First-principles data

BeZn3SeTeS2 in Pmm2 was studied in HLE16, where its mean electronic relative permittivity equals 5.157 and its long-wavelength refractive index (mean over directions) equals 2.271.

Within GGA-PBEsol, LaPdSiN in P4/nmm is found to have a lowest optical phonon at the zone centre (negative if imaginary) of 105.8 cm⁻¹, a resistivity from phonons at 300 K (in the basal plane) of 29.29 μΩ cm, a resistivity from phonons at 300 K (along c) of 25.62 μΩ cm, an electron-phonon coupling constant λ of 0.375 and an electrons' mean free path at 300 K of 6.539 nm.

MnPd2Pb in Fm-3m (+2.4% biaxial strain in the (001) plane) was studied in HSE (remark: doubtful), where its energy relative to the unstrained cell equals 4.816 meV/atom.

AgInRuH6 in P312 was studied in HSE (remark: without LO-TO splitting), where its highest zone-center phonon frequency equals 1858 cm-1.

Sc2AlHg in Fm-3m (on the lattice of Sc2AlIn) was studied in DFT-LDA, where its lowest optical phonon at the zone centre (negative if imaginary) equals 110.4 cm⁻¹.

HfPdIn2 in P4/mmm was studied in rev-vdW-DF2, where its elastic constant C13 equals 97.39 GPa, its elastic constant C33 equals 133.5 GPa, its elastic constant C44 equals 67.21 GPa, its Poisson's ratio (Hill average) equals 0.328, its longitudinal speed of sound in a polycrystal equals 3.932 km/s and its transverse speed of sound in a polycrystal equals 1.991 km/s.

SnI2 in C2/m was studied in r²SCAN+rVV10, where its lowest optical phonon at the zone centre (negative if imaginary) equals 17.91 cm⁻¹.

Within SCAN, GaY2Ag in Fm-3m is found to have a density of states within about 0.2 eV of the Fermi level of 0.600 states/eV per atom and a mean Fermi velocity of 3.703 10⁵ m/s.